First-principles data

With EAM (force field), we obtain for tetragonal TaPt$_{7}$ (I4/mmm) a c$_{44}$ of 67.57 GPa, a Poisson's ratio (Voigt–Reuss–Hill average) of 0.414, a longitudinal sound velocity v$_{l}$ (polycrystalline) of 3.764 km s⁻¹, a transverse sound velocity v$_{t}$ of the polycrystalline aggregate of 1.439 km s⁻¹ and a Debye temperature from elastic constants of 195.2 K.

Calculations on tetragonal SrCu$_{4}$Sn$_{2}$ (I4/mcm) (+2.4% biaxial strain in the (001) plane, other dimensions held) with DFT-r2SCAN (remark: doubtful) yield an E(ε) − E(0) of 11.20 meV per atom.

Calculations on monoclinic CaO$_{4}$ (C2/c) with DFT-PBEsol yield a ΔE$_{f}$ of -1.08 eV per atom.

Calculations on rhombohedral Tl$_{2}$NiV$_{3}$O$_{8}$ (R-3m) with DFT-r2SCAN yield a max. atomic spin moment m$_{s}$ of 1.780 μB.

With BEEF-vdW, we obtain for W5MoN6 (P3m1) (+2% biaxial strain in the (0001) plane, other dimensions held) a density of states N(E) averaged over approximately E$_{F}$ ± 0.4 eV of 0.740 states/eV per atom, an E(ε) − E(0) of 15.88 meV per atom and a mean biaxial stress (tension positive) of 10.32 GPa.

Calculations on cubic Ru$_{11}$Si$_{5}$ (Pm-3m) with r2SCAN+rVV10 yield a density of states N(E) averaged over approximately E$_{F}$ ± 0.4 eV of 0.737 states/eV per atom, a spin polarisation in the vicinity of the Fermi level of -20.30 % and a max. atomic spin moment m$_{s}$ of 1.076 μB.

With DFT-PBEsol, we obtain for hexagonal Ti$_{4}$PbSn (P-6m2) (remark: doubtful: two programs disagree under PBEsol) a real part of the complex refractive index at 193 nm of 1.488.

Calculations on hexagonal Lu$_{3}$O$_{8}$ (P-62m) (on the lattice of U3O8) with TASK yield a density of states N(E) averaged over approximately E$_{F}$ ± 0.4 eV of 1.636 states/eV per atom.